Within GGA-PBEsol, hexagonal ordered Sn0.5Ge0.5 [No. 186] is found to have a volume of 28.4 Å³/atom.

Within GGA-PBEsol, orthorhombic TiTaO4 [No. 36] is found to have a calculated band gap of 0.00 eV.

GaAlO3 [R3] (+2.25% biaxial strain in the (0001) plane) was studied in PET-OMat-S (machine-learned potential), where its energy relative to the unstrained cell equals 14.19 meV/atom and its mean in-plane stress, positive in tension equals 10.07 GPa.

cubic Laves phase HfV2 was studied in GGA-PBE (remark: doubtful), where its density of states at the Fermi level equals 2.544 states/eV per atom.